First-principles data

When P on Si's site with added H near the interface of nitrided SiO2 on the polar faces of 4H-SiC (0.7 Å into the 4H-SiC from interface 1, the Si face, (0001), of 4H-SiC against nitrided SiO2) is calculated with TASK (remark: one site in one model; one charge is only metastable; its depth differs with its charge; the same calculation in HSE06 missed its lab check), the +1/0 trap level above the valence band edge of 4H-SiC is -0.42 eV.